The recoil ejection of CH3 from the surface of α-cristobalite SiO2(101) with 2.4 OSiMe3 and 2.4 OH per nm² (entire CH3 fragment knocked perpendicularly away from the surface, initially held by 1 C–Si bond with its C atom 1.00 Å lower than the highest atom, lateral cell area 1.63 nm², 0 K) was studied in r2SCAN, where its initial length of the C–Si bond to the surface equals 1.86 Å, its mean C-H bond length within the group (before the kick) equals 1.09 Å, its net charge of the group from Bader analysis before the impulse equals -0.67 e, its initial Bader charge of the C recoil atom equals -0.78 e and its mean Bader charge ⟨q_Si⟩ of its bonding partners before the recoil equals 2.89 e.